DFT results

crystal, case, theory, remark, effective correlation energy U (charge 0) [eV], effective correlation energy U (charge -1) [eV]
C on Si's site near the interface of nitrided SiO2 on the polar faces of 4H-SiC, "3.9 Å into the 4H-SiC from interface 2, the C face, (000-1), of 4H-SiC against nitrided SiO2, at a site bonded to 4 C", r2SCAN, one site in one model; the same calculation in HSE06 missed its lab check, 3.54, -0.45